Compound & Space group & Case & Method & Remark & Result \\
\hline
Cu1 In2 P1 S2 & I$\bar{4}$m2 & - & LAK & - & hole conductivity effective mass (directional harmonic mean) 0.375 m_e \\
Al1 Lu2 O6 Sc1 & I4/m & - & revPBE & doubtful & hole conductivity effective mass (directional harmonic mean) 1.095 m_e \\
ordered BaZr$_{0.5}$Ti$_{0.5}$O$_3$ & P4/mmm & (100) biaxial strain, ε = +1% & DFT-LDA & doubtful & hole conductivity effective mass (directional harmonic mean) 1.270 m_e \\
aluminum niobate & P$\bar{4}$m2 & pressure: 5 GPa & DFT (PBEsol) & doubtful & hole conductivity effective mass (directional harmonic mean) 1.056 m_e \\
MoSTe & R3m & at 1 GPa & PBE+D3(BJ) & - & hole conductivity effective mass (directional harmonic mean) 0.792 m_e \\
As1 Ca3 O8 P1 & R3m & - & LAK & doubtful & hole conductivity effective mass (directional harmonic mean) 2.355 m_e \\
PbCaHf2O6 & P4/mmm & at 6 GPa & DFT (PBEsol) & - & hole conductivity effective mass (directional harmonic mean) 0.500 m_e \\
Ca3 I3 P1 & Pm$\bar{3}$m & - & PBEsol+D3(BJ) & - & hole conductivity effective mass (directional harmonic mean) 0.368 m_e \\
ordered Ga$_{0.625}$Al$_{0.375}$S & P3m1 & - & DFT-LDA & - & hole conductivity effective mass (directional harmonic mean) 0.493 m_e \\
B2 In1 N3 & Fmm2 & - & GLLB-SC & doubtful & hole conductivity effective mass (directional harmonic mean) 1.102 m_e \\
Ge1 Hf1 O12 Si4 & C2 & - & DFT (PBEsol) & doubtful & hole conductivity effective mass (directional harmonic mean) 2.564 m_e \\
C2 N2 Se2 Sr1 & C2/c & in the SrC$_2$N$_2$S$_2$ lattice & r2SCAN meta-GGA & doubtful & hole conductivity effective mass (directional harmonic mean) 1.417 m_e \\
Nb1 O5 V1 & Pm & (001) biaxial strain, ε = +1.6% & r2SCAN meta-GGA & - & hole conductivity effective mass (directional harmonic mean) 2.042 m_e \\
chromium(III) oxychloride & P2/c & - & rev-vdW-DF2 & doubtful & hole conductivity effective mass (directional harmonic mean) 2.229 m_e \\
Ba1 O9 Pb2 Sn3 & P4/mmm & (001) biaxial strain, ε = +1% & DFT (PBEsol) & doubtful & hole conductivity effective mass (directional harmonic mean) 1.346 m_e \\
wurtzite magnesium oxide & - & pressure: 6 GPa & PBEsol+D3 & - & hole conductivity effective mass (directional harmonic mean) 0.845 m_e \\
Cs2 Cu2 Se4 Ti1 & P4$_2$/mcm & pressure: 0.5 GPa & DFT (PBEsol) & doubtful & hole conductivity effective mass (directional harmonic mean) 1.375 m_e \\
Ca1 O6 Zn5 & R3 & - & r2SCAN meta-GGA & - & hole conductivity effective mass (directional harmonic mean) 0.759 m_e \\
Hf2 S6 Zr1 & R$\bar{3}$ & under biaxial strain of +2.25% in the (0001) plane, other dimensions fixed & PBE+D3(BJ) & - & hole conductivity effective mass (directional harmonic mean) 0.732 m_e; strain energy 10.74 meV atom⁻¹; average in-plane normal stress (+ tensile, − compressive) 3.501 GPa \\
monoclinic GaAlO$_3$ & - & (001) biaxial strain, ε = -1% & DFT (PBEsol) & - & hole conductivity effective mass (directional harmonic mean) 3.362 m_e; strain energy 2.526 meV atom⁻¹; average in-plane normal stress (+ tensile, − compressive) -3.639 GPa \\
GaB2N2P & Cm & - & GLLB-SC & doubtful & hole conductivity effective mass (directional harmonic mean) 0.497 m_e \\
NaScF4 & P-6 & +2% biaxial strain in the (11-20) plane & DFT (PBEsol) & doubtful & hole conductivity effective mass (directional harmonic mean) 6.029 m_e \\
F4 Sn1 Sr1 & R$\bar{3}$m & - & MS2 & - & hole conductivity effective mass (directional harmonic mean) 2.977 m_e \\
Ge2 Pb1 Si1 Te5 & Cm & - & GLLB-SC & doubtful: the gap is so narrow that the bands may be inverted & hole conductivity effective mass (directional harmonic mean) 0.207 m_e \\